1. 1T-vanadium disulfide: DFT (r2SCAN) DOS near EF (about ±0.2 eV) 0.338 states/eV per atom, ⟨vF⟩ 1.507 10⁵ m/s, spin polarization P close to the Fermi level 69.32 %, maximum site-projected spin moment 1.093 μB
2. MgCdAl4O8 [F-43m]: DFT (r2SCAN) me* 0.37 mₑ
3. SnPbSe4O12 [P-1]: hybrid DFT (HSE06) theoretical E_gap 3.41 eV
4. Pd4Si [Cmmm]: PET-MAD-S 1.6 (machine-learned potential) isotropic shear modulus μ (Hill approximation) 52.30 GPa, E_VRH 140.9 GPa, νH 0.347, speed of sound (longitudinal, polycrystalline) 4.747 km/s, S-wave velocity of the polycrystalline material 2.296 km/s, elastic-constant Debye temperature TD 310.2 K [observed: Pd4Si (amorphous): shear modulus 35.5 GPa (293 K), Young's modulus 87.9 GPa (298 K, pulse-echo), Poisson's ratio 0.41]